Computed values

According to r2SCAN + SOC, Rh2Se3 (Pbcn) (remark: The undoped crystal's own electrons and holes change the coefficient by 10 μV/K or more up to 10²⁰ per cm³ at 300 K, up to 10²⁰ at 600 K and up to 10²¹ at 900 K, and the second set's often at heavier doping and lower temperature too. Those values, of which some even have their sign reversed, hang on the overlap, and on giving electrons and holes the same relaxation time. r2SCAN can close a real gap. HSE06 gives these bands a gap of 0.20 eV) has an undoped conductivity σ divided by scattering time τ at 300 K of 7.7 ×10¹⁸ per Ω m s, an undoped conductivity σ divided by scattering time τ at 600 K of 10 ×10¹⁸ per Ω m s and an undoped conductivity σ divided by scattering time τ at 900 K of 15 ×10¹⁸ per Ω m s.
According to HSE06 + SOC, electrons in CuAu-ordered CuInS2 (P-4m2) has a Seebeck coefficient (1e+18 cm⁻³ doping, 300 K) of -252 μV/K, a Seebeck coefficient (1e+19 cm⁻³ doping, 300 K) of -94 μV/K and a Seebeck coefficient (1e+20 cm⁻³ doping, 300 K) of -27 μV/K.
According to r2SCAN + SOC, electrons in MgHg2CdTe4 (I-42m) (remark: The undoped crystal's own electrons and holes change the coefficient by 10 μV/K or more up to 10¹⁸ per cm³ at 900 K, and the second set's often at heavier doping and lower temperature too. Those values hang on the gap, and on giving electrons and holes the same relaxation time. r2SCAN usually makes a gap too narrow. HSE06 gives these bands a gap of 0.85 eV) has a Seebeck coefficient (1e+18 cm⁻³ doping, 300 K) of -161 μV/K and a Seebeck coefficient (1e+19 cm⁻³ doping, 300 K) of -53 μV/K.
At the r2SCAN+rVV10 and r2SCAN level, Tl4CdI6 (P4/mnc) shows an electron Fröhlich coupling constant of 2.31, a binding energy of the electron polaron of 27 meV, a polaron effective mass m*_p (electron) of 0.51 mₑ, a Fröhlich α (holes) of 3.16, a polaron binding energy E_p (holes) of 38 meV and a polaron effective mass m_p* (holes) of 1.2 mₑ.
At the r2SCAN+U level, Ni4TiGeO8 (F-43m) (at 300 K) shows a lattice thermal conductivity (k_L) of 26 W/mK, a lattice thermal conductivity κ_pure of isotopically pure material of 27 W/mK, a polycrystalline lattice thermal conductivity (100 nm grain size) of 12 W/mK, a thermal diffusivity α (lattice only) of 8.6 mm²/s, a volumetric heat capacity at constant volume of 3.06 MJ/(m³ K) and an anharmonic linewidth/frequency (heat-capacity-weighted, %) of 1.1.
According to DFT (r2SCAN), GaSrSbO (No. 186) has a high-frequency dielectric constant ε_∞ of 8.09, an ε_ionic of 5.24, a refractive index (RI) of 2.84, an optical birefringence of 0.831, an optical reflectivity at photon energies below E_g of 0.230 and an electronic polarizability of 15.9 Å³ per formula unit.
At the r2SCAN+U level, NaCrGe2O6 (C2/c) (at 600 K) shows a κ_lat (a axis) of 2.1 W/mK, a lattice thermal conductivity κ_l in the b direction of 2.4 W/mK and a lattice thermal conductivity along the c axis of 3.0 W/mK.
At the DFT (r2SCAN) level, Ga2Se2S (No. 9) (at 300 K) shows an upper cut-off frequency enclosing 50% of the integrated spectral thermal conductivity κ(ω) for 100 nm grains of 45 cm^-1 and an upper cut-off frequency enclosing 90% of the integrated spectral thermal conductivity κ(ω) for 100 nm grains of 108 cm^-1.
According to r2SCAN + SOC, hole-type charge carriers in TiBi3Ag3S8 (No. 166) (remark: The undoped crystal's own electrons and holes change the coefficient by 10 μV/K or more up to 10¹⁸ per cm³ at 600 K and up to 10¹⁹ at 900 K, and the second set's often at heavier doping and lower temperature too. Those values hang on the gap, and on giving electrons and holes the same relaxation time. r2SCAN usually makes a gap too narrow. HSE06 gives these bands a gap of 0.89 eV) has a Seebeck coefficient (1e+18 cm⁻³ doping, 900 K) of 276 μV/K, a Seebeck coefficient (1e+19 cm⁻³ doping, 900 K) of 298 μV/K, a Seebeck coefficient (1e+20 cm⁻³ doping, 900 K) of 235 μV/K and a Seebeck coefficient (1e+21 cm⁻³ doping, 900 K) of 101 μV/K.
At the r2SCAN+rVV10 level, GeSiSe3 (No. 12) shows a mean atomic volume of 25 A^3/atom.
According to r2SCAN+rVV10, SnAu2BaS4 (No. 23) has a phonon cutoff frequency of 354 cm^-1, a highest long-wavelength LO phonon frequency ω_LO of 354 cm^-1, a mean vibrational frequency of 167 cm^-1, a Debye temperature θ_D from the average phonon frequency of 320 K, a widest gap in the phonon density of states of 76 cm^-1 and a vibrational zero-point energy of 31.0 meV per atom.
According to DFT (r2SCAN), Ti2ThO6 (No. 12) has a F_vib(50 K) of 67 meV per atom, a F_vib(100 K) of 65 meV per atom, a F_vib(200 K) of 56 meV per atom, a F_vib(298 K) of 39 meV per atom, a F_vib(600 K) of -48 meV per atom and a F_vib(1000 K) of -218 meV per atom.
According to DFT (r2SCAN), WYN3 (No. 26) has a highest polar LO phonon frequency of 982 cm^-1.
According to r2SCAN+rVV10, C5H6AgClN2O4 (No. 2) has a phonon cutoff frequency of 3513 cm^-1, a highest long-wavelength LO phonon frequency ω_LO of 3513 cm^-1, a mean vibrational frequency of 973 cm^-1, a Debye temperature θ_D from the average phonon frequency of 1867 K, a widest gap in the phonon density of states of 1513 cm^-1 and a vibrational zero-point energy of 181.0 meV per atom.
According to HSE06 + SOC, hole-type charge carriers in Sr3Ge2N2 (No. 11) has a Seebeck coefficient (1e+18 cm⁻³ doping, 300 K) of -3 μV/K, a Seebeck coefficient (1e+19 cm⁻³ doping, 300 K) of -3 μV/K, a Seebeck coefficient (1e+20 cm⁻³ doping, 300 K) of -3 μV/K and a Seebeck coefficient (1e+21 cm⁻³ doping, 300 K) of -4 μV/K.
According to DFT (r2SCAN), Al4Bi2BaO12 (No. 87) has an average self-force constant of Ba of 64 N/m, an average self-force constant of Bi of 528 N/m, an average self-force constant of Al of 295 N/m and an average self-force constant of O of 235 N/m.
At the DFT (r2SCAN) level, Ag3LaP2S8 (No. 15) (remark: without LO-TO splitting) shows a top zone-centre optical mode of 566 cm^-1.
At the HSE06 + SOC level, electrons as charge carriers in Sc2Te3 (No. 12) shows a Seebeck coefficient (1e+18 cm⁻³ doping, 300 K) of -466 μV/K, a Seebeck coefficient (1e+19 cm⁻³ doping, 300 K) of -292 μV/K, a Seebeck coefficient (1e+20 cm⁻³ doping, 300 K) of -121 μV/K and a Seebeck coefficient (1e+21 cm⁻³ doping, 300 K) of -27 μV/K.
According to r2SCAN + SOC, electrons as charge carriers in Ir2Ba3H12 (No. 164) has a Seebeck coefficient (1e+18 cm⁻³ doping, 900 K) of -754 μV/K, a Seebeck coefficient (1e+19 cm⁻³ doping, 900 K) of -556 μV/K, a Seebeck coefficient (1e+20 cm⁻³ doping, 900 K) of -357 μV/K and a Seebeck coefficient (1e+21 cm⁻³ doping, 900 K) of -157 μV/K.
According to DFT (r2SCAN), SnCaSr (No. 62) has a S11 at 0 K of 21.5 1/TPa, a S22 at 0 K of 21.2 1/TPa, a S33 at 0 K of 23.2 1/TPa, a S12 at 0 K of -4.75 1/TPa, a S13 at 0 K of -3.54 1/TPa and a S23 at 0 K of -8.82 1/TPa.
According to DFT (r2SCAN), SrGeSeO6 (P312) (at 300 K) has a median speed of the phonons responsible for heat conduction along the hardest heat-flow direction of 2.1 km s⁻¹ and a median lifetime of the phonons responsible for heat conduction along the hardest heat-flow direction of 14 ps.
At the DFT (r2SCAN) level, orthorhombic CdCu2GeS4 shows a Frohlich mass (hole) of 0.90 mₑ and an electron effective mass in the Fröhlich model of 0.15 mₑ.
At the DFT (r2SCAN) level, Si 2p core-level photoemission in Ag2SiS3 (No. 14) (reference: silicon, in space group 227) shows an electron binding energy with the valence band edge E_v taken as zero of 100.65 eV, a XPS chemical shift of 1.86 eV, an initial-state CLS of 1.29 eV and a final-state screening contribution to the chemical shift of 0.57 eV.
According to r2SCAN+rVV10 and r2SCAN, BeCdTe2 (No. 26) (remark: signs depend on the cell's orientation) has a piezoelectric constant d15 of -2.2 pC/N, a piezoelectric constant d24 of -2.5 pC/N, a piezoelectric constant d31 of -0.3 pC/N, a piezoelectric constant d32 of -0.6 pC/N and a piezoelectric constant d33 of 0.1 pC/N.